Relaxed structures from a DFT study of the reaction N-H* + MoO2Cl2 → N-MoO2Cl* + HCl (first ligand exchange) on θ-TaN(0001), with a full layer of NH in the places of the next N

They can include metastable forms and reference structures, such as a clean host or a free molecule. Learned potentials proposed many of the starting structures, and made any amorphous part.

A slab (Cl2H12MoN48O2Ta48, net moment 1.1 μB), relaxed in r2SCAN+rVV10 with the first 36 atoms held:
113
Lattice="10.1499 0 0 -5.0749 8.79 0 0 0 27.5" pbc="T T F"
Ta 0 0 6
Ta 5.075 0 6
Ta 2.537 1.465 6
Ta 7.612 1.465 6
Ta 0 2.93 6
Ta 5.075 2.93 6
Ta -2.537 4.395 6
Ta 2.537 4.395 6
Ta 0 5.86 6
Ta 5.075 5.86 6
Ta -2.537 7.325 6
Ta 2.537 7.325 6
N 3.383 0 7.44
N 8.458 0 7.44
N 0.846 1.465 7.44
N 5.921 1.465 7.44
N -1.692 2.93 7.44
N 3.383 2.93 7.44
N 0.846 4.395 7.44
N 5.921 4.395 7.44
N -1.692 5.86 7.44
N 3.383 5.86 7.44
N -4.229 7.325 7.44
N 0.846 7.325 7.44
Ta 0 0 8.88
Ta 5.075 0 8.88
Ta 2.537 1.465 8.88
Ta 7.612 1.465 8.88
Ta 0 2.93 8.88
Ta 5.075 2.93 8.88
Ta -2.537 4.395 8.88
Ta 2.537 4.395 8.88
Ta 0 5.86 8.88
Ta 5.075 5.86 8.88
Ta -2.537 7.325 8.88
Ta 2.537 7.325 8.88
N 3.383 0 10.315
N 8.459 0 10.314
N 0.846 1.464 10.316
N 5.92 1.465 10.315
N -1.692 2.929 10.315
N 3.383 2.929 10.314
N 0.846 4.395 10.314
N 5.921 4.395 10.316
N -1.692 5.86 10.314
N 3.384 5.86 10.314
N -4.229 7.325 10.315
N 0.846 7.325 10.315
Ta 5.075 0 11.77
Ta 2.537 1.465 11.77
Ta 7.611 1.463 11.769
Ta 0.001 2.93 11.767
Ta 5.074 2.931 11.77
Ta -2.537 4.395 11.767
Ta 2.538 4.396 11.769
Ta 0.001 5.861 11.769
Ta 5.073 5.861 11.77
Ta -2.536 7.326 11.77
Ta 2.538 7.326 11.77
Ta -5.074 8.788 11.771
N 8.459 0 13.175
N 0.85 1.465 13.172
N 5.925 1.468 13.173
N 3.38 2.933 13.176
N 8.453 2.929 13.168
N 0.848 4.395 13.171
N 5.92 4.39 13.172
N -1.69 5.862 13.172
N 3.384 5.86 13.174
N -4.228 7.327 13.175
N 0.845 7.325 13.172
N -1.695 8.786 13.174
Ta 2.518 1.465 14.644
Ta 7.593 1.46 14.637
Ta 0.014 2.929 14.628
Ta 5.077 2.95 14.643
Ta 2.538 4.401 14.636
Ta 7.607 4.381 14.632
Ta 0.009 5.876 14.638
Ta 5.06 5.856 14.642
Ta -2.523 7.338 14.64
Ta 2.535 7.328 14.64
Ta -5.062 8.773 14.644
Ta 0.01 8.778 14.64
N -1.679 2.923 15.842
N 3.392 0.015 15.866
N 8.469 0.013 15.866
N 0.825 1.466 15.862
N 5.904 1.473 15.865
N 3.38 2.921 15.868
N 0.83 4.388 15.853
N 5.935 4.408 15.862
N -1.698 5.846 15.853
N 3.382 5.864 15.868
N -4.217 7.307 15.866
N 0.848 7.328 15.864
H 3.389 0.01 16.879
H 8.484 0.044 16.879
H 5.913 1.479 16.878
H 0.766 1.551 16.871
H -1.651 2.929 16.855
H 3.381 2.909 16.881
H 0.819 4.34 16.864
H 6.034 4.412 16.872
H -1.752 5.807 16.865
H 3.395 5.858 16.88
H -4.213 7.3 16.879
H 0.809 7.283 16.876
O -0.145 2.862 18.645
O -2.451 4.497 18.659
Cl 0.399 6.064 19.164
Mo -0.928 4.197 19.366
Cl -1.11 3.92 21.613

A slab (Cl2H12MoN48O2Ta48, net moment 0.5 μB), relaxed in r2SCAN+rVV10 with the first 36 atoms held:
113
Lattice="10.1499 0 0 -5.0749 8.79 0 0 0 27.5" pbc="T T F"
Ta 0 0 6
Ta 5.075 0 6
Ta 2.537 1.465 6
Ta 7.612 1.465 6
Ta 0 2.93 6
Ta 5.075 2.93 6
Ta -2.537 4.395 6
Ta 2.537 4.395 6
Ta 0 5.86 6
Ta 5.075 5.86 6
Ta -2.537 7.325 6
Ta 2.537 7.325 6
N 3.383 0 7.44
N 8.458 0 7.44
N 0.846 1.465 7.44
N 5.921 1.465 7.44
N -1.692 2.93 7.44
N 3.383 2.93 7.44
N 0.846 4.395 7.44
N 5.921 4.395 7.44
N -1.692 5.86 7.44
N 3.383 5.86 7.44
N -4.229 7.325 7.44
N 0.846 7.325 7.44
Ta 0 0 8.88
Ta 5.075 0 8.88
Ta 2.537 1.465 8.88
Ta 7.612 1.465 8.88
Ta 0 2.93 8.88
Ta 5.075 2.93 8.88
Ta -2.537 4.395 8.88
Ta 2.537 4.395 8.88
Ta 0 5.86 8.88
Ta 5.075 5.86 8.88
Ta -2.537 7.325 8.88
Ta 2.537 7.325 8.88
N 3.383 0 10.314
N 8.458 0 10.315
N 0.846 1.465 10.316
N 5.92 1.465 10.314
N -1.691 2.929 10.314
N 3.383 2.93 10.315
N 0.846 4.394 10.314
N 5.92 4.395 10.315
N -1.691 5.859 10.314
N 3.383 5.86 10.315
N -4.229 7.325 10.314
N 0.846 7.325 10.315
Ta 5.075 0.001 11.769
Ta 10.148 0 11.77
Ta 2.538 1.466 11.769
Ta 7.611 1.465 11.771
Ta 0 2.93 11.771
Ta 5.075 2.931 11.77
Ta -2.538 4.394 11.767
Ta 2.538 4.396 11.771
Ta 0.001 5.859 11.767
Ta 5.074 5.86 11.77
Ta -2.537 7.324 11.768
Ta 2.537 7.325 11.77
N 8.455 0.004 13.175
N 0.845 1.467 13.172
N 5.924 1.465 13.174
N 3.381 2.935 13.174
N 8.457 2.923 13.174
N 0.852 4.392 13.174
N 5.921 4.396 13.17
N -1.694 5.865 13.167
N 3.381 5.858 13.176
N -4.223 7.324 13.175
N 0.845 7.326 13.168
N -1.694 8.784 13.172
Ta -0.006 0.011 14.636
Ta 2.531 1.475 14.634
Ta 7.608 1.467 14.645
Ta 0.009 2.913 14.645
Ta 5.084 2.947 14.64
Ta 2.539 4.4 14.644
Ta 7.597 4.39 14.63
Ta 0.014 5.871 14.63
Ta 5.084 5.85 14.641
Ta -2.528 7.309 14.639
Ta 2.517 7.326 14.642
Ta 0.006 8.777 14.637
N -1.677 5.837 15.848
N 3.377 0.012 15.852
N 0.857 1.448 15.862
N 5.901 1.467 15.866
N -1.683 2.942 15.867
N 3.388 2.919 15.864
N 0.831 4.393 15.867
N 5.922 4.398 15.861
N 3.391 5.876 15.868
N -4.233 7.337 15.859
N 0.841 7.325 15.858
N 3.39 8.78 15.864
H 3.311 0.012 16.864
H 0.887 1.399 16.874
H 5.871 1.447 16.878
H 3.385 2.875 16.876
H -1.686 2.988 16.88
H 0.796 4.419 16.879
H 5.968 4.419 16.873
H -1.651 5.772 16.857
H 3.402 5.9 16.88
H 0.753 7.308 16.869
H -4.196 7.393 16.871
H 3.42 8.76 16.876
O -2.957 8.175 18.636
O -0.344 7.079 18.702
Cl -2.783 4.918 19.125
Mo -1.913 7.037 19.366
Cl -1.854 7.32 21.619

A slab (Cl2H12MoN48O2Ta48, net moment 0.5 μB), relaxed in r2SCAN+rVV10 with the first 36 atoms held:
113
Lattice="10.1499 0 0 -5.0749 8.79 0 0 0 27.5" pbc="T T F"
Ta 0 0 6
Ta 5.075 0 6
Ta 2.537 1.465 6
Ta 7.612 1.465 6
Ta 0 2.93 6
Ta 5.075 2.93 6
Ta -2.537 4.395 6
Ta 2.537 4.395 6
Ta 0 5.86 6
Ta 5.075 5.86 6
Ta -2.537 7.325 6
Ta 2.537 7.325 6
N 3.383 0 7.44
N 8.458 0 7.44
N 0.846 1.465 7.44
N 5.921 1.465 7.44
N -1.692 2.93 7.44
N 3.383 2.93 7.44
N 0.846 4.395 7.44
N 5.921 4.395 7.44
N -1.692 5.86 7.44
N 3.383 5.86 7.44
N -4.229 7.325 7.44
N 0.846 7.325 7.44
Ta 0 0 8.88
Ta 5.075 0 8.88
Ta 2.537 1.465 8.88
Ta 7.612 1.465 8.88
Ta 0 2.93 8.88
Ta 5.075 2.93 8.88
Ta -2.537 4.395 8.88
Ta 2.537 4.395 8.88
Ta 0 5.86 8.88
Ta 5.075 5.86 8.88
Ta -2.537 7.325 8.88
Ta 2.537 7.325 8.88
N 3.384 0 10.315
N 8.459 -0.001 10.314
N 0.846 1.464 10.316
N 5.921 1.466 10.314
N -1.692 2.93 10.314
N 3.384 2.93 10.315
N 0.845 4.395 10.314
N 5.921 4.395 10.316
N -1.692 5.86 10.314
N 3.383 5.86 10.315
N -4.229 7.325 10.314
N 0.846 7.325 10.315
Ta 0 0 11.77
Ta 5.076 0.001 11.769
Ta 2.538 1.466 11.77
Ta 7.613 1.464 11.771
Ta 0.001 2.929 11.769
Ta 5.075 2.93 11.77
Ta -2.537 4.393 11.768
Ta 2.536 4.394 11.771
Ta 0 5.86 11.768
Ta 5.073 5.86 11.767
Ta -2.537 7.327 11.768
Ta 2.537 7.326 11.77
N 8.458 0.002 13.176
N 0.847 1.463 13.172
N 5.926 1.469 13.175
N 3.383 2.936 13.177
N 8.455 2.927 13.172
N 0.849 4.395 13.173
N 5.918 4.391 13.168
N -1.692 5.865 13.172
N 3.38 5.856 13.172
N -4.225 7.327 13.172
N 0.844 7.325 13.171
N -1.695 8.784 13.17
Ta 0.01 0.01 14.642
Ta 2.524 1.47 14.639
Ta 7.616 1.46 14.642
Ta 0.01 2.912 14.637
Ta 5.085 2.947 14.644
Ta 2.53 4.395 14.645
Ta 7.608 4.377 14.636
Ta 5.059 5.849 14.628
Ta 0.006 5.873 14.633
Ta -2.527 7.346 14.641
Ta 2.517 7.325 14.641
Ta 0.012 8.782 14.637
N 3.396 0.018 15.857
N 0.849 1.462 15.866
N 5.91 1.47 15.866
N -1.684 2.94 15.856
N 3.393 2.924 15.868
N 0.822 4.395 15.864
N 5.933 4.419 15.851
N -1.701 5.85 15.851
N 3.391 5.87 15.862
N 0.838 7.325 15.865
N 5.919 7.303 15.853
N 3.392 8.774 15.868
H 0.85 1.462 16.878
H 5.886 1.473 16.879
H 3.411 2.906 16.881
H -1.69 3.014 16.867
H 0.773 4.402 16.877
H 5.943 4.531 16.861
H -1.68 5.834 16.863
H 3.47 5.883 16.872
H 5.919 7.2 16.864
H 0.803 7.319 16.877
H -1.685 8.766 16.87
H 3.405 8.76 16.881
O 6.053 5.799 18.592
Cl -1.316 4.087 19.128
Cl -1.392 7.632 19.128
Mo -2.741 5.83 19.641
O -3.156 5.822 21.273

A slab (Cl2H12MoN48O2Ta48, net moment 0.6 μB), relaxed in r2SCAN+rVV10 with the first 36 atoms held:
113
Lattice="10.1499 0 0 -5.0749 8.79 0 0 0 27.5" pbc="T T F"
Ta 0 0 6
Ta 5.075 0 6
Ta 2.537 1.465 6
Ta 7.612 1.465 6
Ta 0 2.93 6
Ta 5.075 2.93 6
Ta -2.537 4.395 6
Ta 2.537 4.395 6
Ta 0 5.86 6
Ta 5.075 5.86 6
Ta -2.537 7.325 6
Ta 2.537 7.325 6
N 3.383 0 7.44
N 8.458 0 7.44
N 0.846 1.465 7.44
N 5.921 1.465 7.44
N -1.692 2.93 7.44
N 3.383 2.93 7.44
N 0.846 4.395 7.44
N 5.921 4.395 7.44
N -1.692 5.86 7.44
N 3.383 5.86 7.44
N -4.229 7.325 7.44
N 0.846 7.325 7.44
Ta 0 0 8.88
Ta 5.075 0 8.88
Ta 2.537 1.465 8.88
Ta 7.612 1.465 8.88
Ta 0 2.93 8.88
Ta 5.075 2.93 8.88
Ta -2.537 4.395 8.88
Ta 2.537 4.395 8.88
Ta 0 5.86 8.88
Ta 5.075 5.86 8.88
Ta -2.537 7.325 8.88
Ta 2.537 7.325 8.88
N 3.383 0 10.315
N 8.459 -0.001 10.315
N 0.846 1.464 10.315
N 5.921 1.465 10.315
N -1.691 2.929 10.315
N 3.383 2.93 10.314
N 0.846 4.395 10.315
N 5.921 4.395 10.314
N -1.692 5.86 10.314
N 3.383 5.86 10.315
N -4.229 7.325 10.316
N 0.845 7.325 10.314
Ta 0 0 11.771
Ta 5.075 0.001 11.77
Ta 2.538 1.466 11.771
Ta 7.612 1.464 11.769
Ta 0.001 2.929 11.769
Ta 5.074 2.93 11.769
Ta -2.537 4.393 11.769
Ta 2.537 4.395 11.77
Ta 0 5.86 11.768
Ta 5.073 5.86 11.768
Ta -2.537 7.327 11.768
Ta 2.536 7.326 11.771
N 3.381 0.004 13.174
N 0.851 1.462 13.176
N 5.922 1.467 13.171
N -1.695 2.936 13.17
N 3.382 2.927 13.175
N 0.844 4.395 13.17
N 5.926 4.393 13.172
N -1.693 5.855 13.172
N 3.38 5.865 13.173
N -4.231 7.328 13.169
N 0.849 7.325 13.174
N 3.383 8.783 13.176
Ta 5.086 0.018 14.641
Ta 2.541 1.47 14.644
Ta 7.599 1.46 14.635
Ta 0.013 2.939 14.636
Ta 5.084 2.92 14.639
Ta -2.526 4.374 14.642
Ta 2.517 4.395 14.64
Ta 0.005 5.847 14.634
Ta 5.06 5.872 14.63
Ta -2.542 7.343 14.634
Ta 2.53 7.326 14.644
Ta -5.065 8.772 14.646
N -1.705 5.875 15.849
N 8.468 0.009 15.868
N 0.834 1.46 15.868
N 5.924 1.47 15.863
N -1.677 2.91 15.857
N 3.393 2.949 15.868
N 0.841 4.394 15.861
N 5.915 4.413 15.851
N 3.39 5.849 15.862
N 0.822 7.324 15.867
N 5.934 7.299 15.854
N -1.684 8.777 15.864
H 8.478 0.04 16.881
H 0.8 1.464 16.881
H 5.949 1.506 16.874
H 8.453 2.897 16.871
H 3.414 2.973 16.88
H 0.794 4.404 16.873
H 5.921 4.5 16.862
H 3.451 5.832 16.873
H -1.717 5.903 16.862
H 5.971 7.193 16.864
H 0.787 7.304 16.88
H -1.693 8.719 16.875
O 6.478 5.83 18.569
Cl 7.106 2.628 19.078
Cl -0.494 5.132 19.1
Mo -2.728 4.851 19.611
O 7.129 5.137 21.246

A slab (ClH11MoN48O2Ta48, net moment 0.5 μB), relaxed in r2SCAN+rVV10 with the first 36 atoms held:
111
Lattice="10.1499 0 0 -5.0749 8.79 0 0 0 27.5" pbc="T T F"
Ta 0 0 6
Ta 5.075 0 6
Ta 2.537 1.465 6
Ta 7.612 1.465 6
Ta 0 2.93 6
Ta 5.075 2.93 6
Ta -2.537 4.395 6
Ta 2.537 4.395 6
Ta 0 5.86 6
Ta 5.075 5.86 6
Ta -2.537 7.325 6
Ta 2.537 7.325 6
N 3.383 0 7.44
N 8.458 0 7.44
N 0.846 1.465 7.44
N 5.921 1.465 7.44
N -1.692 2.93 7.44
N 3.383 2.93 7.44
N 0.846 4.395 7.44
N 5.921 4.395 7.44
N -1.692 5.86 7.44
N 3.383 5.86 7.44
N -4.229 7.325 7.44
N 0.846 7.325 7.44
Ta 0 0 8.88
Ta 5.075 0 8.88
Ta 2.537 1.465 8.88
Ta 7.612 1.465 8.88
Ta 0 2.93 8.88
Ta 5.075 2.93 8.88
Ta -2.537 4.395 8.88
Ta 2.537 4.395 8.88
Ta 0 5.86 8.88
Ta 5.075 5.86 8.88
Ta -2.537 7.325 8.88
Ta 2.537 7.325 8.88
N 3.383 0 10.314
N 8.458 0 10.315
N 0.845 1.465 10.316
N 5.92 1.465 10.316
N 3.383 2.93 10.314
N 8.458 2.929 10.314
N 0.846 4.395 10.315
N 5.921 4.394 10.315
N -1.692 5.86 10.313
N 3.384 5.86 10.314
N -4.229 7.325 10.315
N 0.846 7.325 10.315
Ta 0.001 0 11.769
Ta 2.536 1.466 11.769
Ta 7.61 1.464 11.77
Ta -0.002 2.933 11.767
Ta 5.075 2.929 11.769
Ta -2.535 4.396 11.77
Ta 2.537 4.396 11.769
Ta -0.002 5.86 11.77
Ta 5.077 5.86 11.767
Ta -2.535 7.324 11.771
Ta 2.537 7.324 11.769
Ta -0.001 8.787 11.769
N 8.455 0 13.175
N 0.849 1.467 13.17
N 5.925 1.461 13.171
N 3.38 2.933 13.175
N 8.451 2.932 13.175
N 0.845 4.399 13.173
N 5.927 4.392 13.174
N -1.693 5.86 13.172
N 3.386 5.859 13.173
N -4.222 7.327 13.175
N 0.846 7.322 13.174
N -1.699 8.787 13.177
Ta 0.015 0.002 14.64
Ta 2.513 1.472 14.638
Ta 7.588 1.46 14.643
Ta 5.089 2.932 14.639
Ta 0 2.957 14.631
Ta -2.534 4.39 14.645
Ta 2.528 4.401 14.64
Ta 0.002 5.859 14.649
Ta 5.101 5.856 14.63
Ta -2.537 7.329 14.65
Ta 2.525 7.319 14.637
Ta -0.001 8.764 14.637
N 3.385 0.035 15.864
N 0.821 1.472 15.859
N 5.896 1.459 15.863
N 3.395 2.928 15.862
N 8.462 2.9 15.859
N 0.86 4.387 15.866
N 5.906 4.388 15.857
N -1.687 5.872 15.947
N 3.41 5.864 15.858
N 0.861 7.332 15.867
N 5.898 7.333 15.859
N 3.396 8.788 15.862
H 8.492 0.004 16.875
H 3.433 0.1 16.874
H 0.806 1.468 16.872
H 5.887 1.467 16.876
H -1.62 2.904 16.871
H 3.414 2.922 16.875
H 0.811 4.315 16.875
H 5.869 4.451 16.869
H 3.442 5.868 16.871
H 5.85 7.27 16.869
H 0.888 7.412 16.876
Mo -1.711 5.834 17.82
O -0.932 4.401 18.331
O -3.345 5.808 18.327
Cl -0.668 7.624 18.853

A slab (ClH11MoN48O2Ta48, net moment 0.5 μB), relaxed in r2SCAN+rVV10 with the first 36 atoms held:
111
Lattice="10.1499 0 0 -5.0749 8.79 0 0 0 27.5" pbc="T T F"
Ta 0 0 6
Ta 5.075 0 6
Ta 2.537 1.465 6
Ta 7.612 1.465 6
Ta 0 2.93 6
Ta 5.075 2.93 6
Ta -2.537 4.395 6
Ta 2.537 4.395 6
Ta 0 5.86 6
Ta 5.075 5.86 6
Ta -2.537 7.325 6
Ta 2.537 7.325 6
N 3.383 0 7.44
N 8.458 0 7.44
N 0.846 1.465 7.44
N 5.921 1.465 7.44
N -1.692 2.93 7.44
N 3.383 2.93 7.44
N 0.846 4.395 7.44
N 5.921 4.395 7.44
N -1.692 5.86 7.44
N 3.383 5.86 7.44
N -4.229 7.325 7.44
N 0.846 7.325 7.44
Ta 0 0 8.88
Ta 5.075 0 8.88
Ta 2.537 1.465 8.88
Ta 7.612 1.465 8.88
Ta 0 2.93 8.88
Ta 5.075 2.93 8.88
Ta -2.537 4.395 8.88
Ta 2.537 4.395 8.88
Ta 0 5.86 8.88
Ta 5.075 5.86 8.88
Ta -2.537 7.325 8.88
Ta 2.537 7.325 8.88
N 3.383 0 10.315
N 8.459 0 10.314
N 0.845 1.465 10.315
N 5.92 1.465 10.315
N -1.692 2.929 10.314
N 3.383 2.93 10.315
N 0.846 4.394 10.315
N 5.92 4.395 10.314
N -1.692 5.861 10.313
N 3.384 5.859 10.314
N -4.229 7.325 10.316
N 0.847 7.326 10.313
Ta 0.001 0 11.77
Ta 2.535 1.464 11.77
Ta 7.611 1.464 11.769
Ta -0.001 2.932 11.77
Ta 5.074 2.928 11.769
Ta -2.538 4.397 11.767
Ta 2.537 4.396 11.769
Ta -0.001 5.862 11.766
Ta 5.077 5.861 11.77
Ta -2.536 7.325 11.772
Ta 2.54 7.324 11.769
Ta -0.001 8.787 11.77
N 0.847 1.472 13.174
N 5.92 1.462 13.173
N 3.379 2.926 13.173
N 8.452 2.937 13.174
N 0.844 4.397 13.171
N 5.927 4.392 13.174
N -1.694 5.862 13.168
N 3.388 5.862 13.174
N -4.224 7.324 13.178
N 0.85 7.323 13.172
N -1.695 8.788 13.18
N 3.383 8.787 13.172
Ta 2.522 1.467 14.637
Ta 7.595 1.457 14.637
Ta 5.076 2.913 14.637
Ta -0.003 2.958 14.646
Ta -2.54 4.401 14.631
Ta 2.519 4.399 14.637
Ta 0.002 5.869 14.628
Ta 5.093 5.871 14.644
Ta 2.547 7.323 14.639
Ta -5.061 8.779 14.634
Ta 0.001 8.773 14.644
Ta -2.534 7.333 14.662
N 3.394 0.029 15.874
N 8.469 0.012 15.861
N 0.824 1.47 15.863
N 5.918 1.472 15.865
N 3.39 2.94 15.859
N 8.447 2.911 15.858
N 0.85 4.402 15.862
N 5.904 4.375 15.856
N -1.679 5.832 15.922
N 3.392 5.845 15.865
N 0.863 7.322 15.863
N 5.904 7.328 15.872
H 8.469 0.04 16.874
H 3.364 0.118 16.882
H 0.81 1.473 16.876
H 5.934 1.5 16.877
H 8.396 2.934 16.872
H 3.408 2.958 16.872
H 5.956 4.325 16.87
H 0.851 4.461 16.875
H 3.392 5.826 16.878
H 0.866 7.248 16.876
H 5.835 7.405 16.88
Mo -1.744 5.936 17.803
O -2.542 4.535 18.369
O -0.135 5.915 18.377
Cl -2.787 7.738 18.828

A slab (ClH11MoN48O2Ta48, net moment 0.5 μB), relaxed in r2SCAN+rVV10 with the first 36 atoms held:
111
Lattice="10.1499 0 0 -5.0749 8.79 0 0 0 27.5" pbc="T T F"
Ta 0 0 6
Ta 5.075 0 6
Ta 2.537 1.465 6
Ta 7.612 1.465 6
Ta 0 2.93 6
Ta 5.075 2.93 6
Ta -2.537 4.395 6
Ta 2.537 4.395 6
Ta 0 5.86 6
Ta 5.075 5.86 6
Ta -2.537 7.325 6
Ta 2.537 7.325 6
N 3.383 0 7.44
N 8.458 0 7.44
N 0.846 1.465 7.44
N 5.921 1.465 7.44
N -1.692 2.93 7.44
N 3.383 2.93 7.44
N 0.846 4.395 7.44
N 5.921 4.395 7.44
N -1.692 5.86 7.44
N 3.383 5.86 7.44
N -4.229 7.325 7.44
N 0.846 7.325 7.44
Ta 0 0 8.88
Ta 5.075 0 8.88
Ta 2.537 1.465 8.88
Ta 7.612 1.465 8.88
Ta 0 2.93 8.88
Ta 5.075 2.93 8.88
Ta -2.537 4.395 8.88
Ta 2.537 4.395 8.88
Ta 0 5.86 8.88
Ta 5.075 5.86 8.88
Ta -2.537 7.325 8.88
Ta 2.537 7.325 8.88
N 3.383 0.001 10.314
N 8.458 0 10.315
N 0.845 1.465 10.316
N 5.92 1.465 10.316
N -1.692 2.929 10.315
N 3.384 2.93 10.314
N 0.846 4.394 10.314
N 5.921 4.395 10.315
N -1.692 5.859 10.312
N 3.384 5.86 10.314
N 0.846 7.326 10.314
N 5.92 7.325 10.315
Ta 0 0.001 11.769
Ta 2.536 1.466 11.769
Ta 7.61 1.465 11.771
Ta -0.001 2.933 11.77
Ta 5.076 2.93 11.77
Ta -2.536 4.395 11.772
Ta 2.54 4.396 11.769
Ta -0.002 5.858 11.766
Ta 5.077 5.859 11.77
Ta -2.538 7.323 11.767
Ta 2.538 7.324 11.769
Ta -0.001 8.787 11.769
N 8.453 0.002 13.175
N 0.849 1.469 13.173
N 5.924 1.459 13.173
N 3.382 2.933 13.173
N 8.454 2.934 13.181
N 0.848 4.397 13.171
N 5.926 4.395 13.178
N -1.694 5.858 13.168
N 3.387 5.859 13.175
N -4.224 7.328 13.174
N 0.844 7.324 13.171
N -1.698 8.785 13.174
Ta 0.011 0.003 14.637
Ta 2.518 1.471 14.639
Ta 7.586 1.463 14.639
Ta 5.086 2.941 14.633
Ta 0.008 2.957 14.646
Ta 2.544 4.398 14.638
Ta 5.093 5.849 14.642
Ta 0.002 5.854 14.627
Ta -2.539 7.322 14.631
Ta 2.521 7.322 14.638
Ta -0.003 8.762 14.646
Ta -2.534 4.388 14.662
N 3.375 0.018 15.86
N 8.469 0 15.858
N 0.828 1.461 15.863
N 5.896 1.462 15.863
N 3.393 2.919 15.862
N 8.473 2.894 15.872
N 0.862 4.401 15.863
N 5.904 4.391 15.871
N -1.678 5.886 15.924
N 3.394 5.873 15.865
N 0.851 7.319 15.862
N 5.905 7.338 15.856
H 0.83 1.438 16.875
H 5.892 1.462 16.876
H 8.45 2.801 16.881
H 3.399 2.895 16.874
H 5.835 4.312 16.879
H 0.858 4.472 16.876
H 3.397 5.891 16.878
H 0.847 7.26 16.876
H -4.198 7.392 16.87
H -1.746 8.786 16.875
H 3.415 8.785 16.871
Mo -1.745 5.781 17.805
O -0.135 5.793 18.377
O -2.541 7.183 18.371
Cl 7.358 3.977 18.825

A slab (ClH11MoN48O2Ta48, net moment 0.6 μB), relaxed in r2SCAN+rVV10 with the first 36 atoms held:
111
Lattice="10.1499 0 0 -5.0749 8.79 0 0 0 27.5" pbc="T T F"
Ta 0 0 6
Ta 5.075 0 6
Ta 2.537 1.465 6
Ta 7.612 1.465 6
Ta 0 2.93 6
Ta 5.075 2.93 6
Ta -2.537 4.395 6
Ta 2.537 4.395 6
Ta 0 5.86 6
Ta 5.075 5.86 6
Ta -2.537 7.325 6
Ta 2.537 7.325 6
N 3.383 0 7.44
N 8.458 0 7.44
N 0.846 1.465 7.44
N 5.921 1.465 7.44
N -1.692 2.93 7.44
N 3.383 2.93 7.44
N 0.846 4.395 7.44
N 5.921 4.395 7.44
N -1.692 5.86 7.44
N 3.383 5.86 7.44
N -4.229 7.325 7.44
N 0.846 7.325 7.44
Ta 0 0 8.88
Ta 5.075 0 8.88
Ta 2.537 1.465 8.88
Ta 7.612 1.465 8.88
Ta 0 2.93 8.88
Ta 5.075 2.93 8.88
Ta -2.537 4.395 8.88
Ta 2.537 4.395 8.88
Ta 0 5.86 8.88
Ta 5.075 5.86 8.88
Ta -2.537 7.325 8.88
Ta 2.537 7.325 8.88
N 3.383 0.001 10.314
N 8.458 0 10.314
N 0.845 1.465 10.316
N 5.92 1.465 10.316
N -1.692 2.93 10.314
N 3.383 2.93 10.315
N 0.846 4.395 10.315
N 5.921 4.394 10.315
N -1.692 5.86 10.313
N 3.384 5.859 10.314
N -4.229 7.325 10.314
N 0.846 7.325 10.314
Ta 0 0 11.769
Ta 2.535 1.466 11.77
Ta 7.611 1.464 11.769
Ta -0.002 2.933 11.769
Ta 5.076 2.93 11.77
Ta -2.536 4.396 11.771
Ta 2.537 4.396 11.769
Ta -0.002 5.86 11.77
Ta 5.077 5.861 11.767
Ta -2.535 7.324 11.77
Ta 2.538 7.323 11.769
Ta -0.001 8.786 11.767
N 0.85 1.469 13.171
N 5.924 1.463 13.17
N 3.379 2.929 13.176
N 8.451 2.933 13.177
N 0.845 4.397 13.174
N 5.929 4.393 13.176
N -1.693 5.86 13.173
N 3.386 5.863 13.172
N -4.224 7.328 13.173
N 0.845 7.321 13.174
N -1.698 8.788 13.175
N 3.38 8.786 13.174
Ta 2.512 1.468 14.644
Ta 7.589 1.458 14.638
Ta 5.09 2.928 14.64
Ta -0.002 2.956 14.638
Ta 2.523 4.401 14.637
Ta 0.003 5.862 14.649
Ta 5.098 5.871 14.629
Ta -2.534 7.331 14.645
Ta 2.536 7.318 14.64
Ta -5.063 8.782 14.638
Ta 0.001 8.763 14.631
Ta -2.537 4.393 14.65
N 3.389 0.03 15.859
N 8.468 0.007 15.863
N 0.82 1.471 15.864
N 5.897 1.459 15.858
N 3.395 2.932 15.862
N 8.459 2.896 15.864
N 0.861 4.387 15.866
N 5.895 4.387 15.859
N -1.686 5.849 15.947
N 3.408 5.849 15.859
N 0.861 7.333 15.865
N 5.912 7.333 15.858
H 3.457 0.027 16.872
H 8.484 0.02 16.875
H 0.813 1.468 16.877
H 5.881 1.466 16.87
H 8.508 2.832 16.874
H 3.416 2.927 16.874
H 0.889 4.307 16.875
H 5.848 4.444 16.87
H 3.438 5.835 16.871
H 5.877 7.268 16.869
H 0.808 7.404 16.875
Mo -1.71 5.887 17.82
O -3.343 5.913 18.328
O -0.93 7.32 18.331
Cl -0.664 4.098 18.852
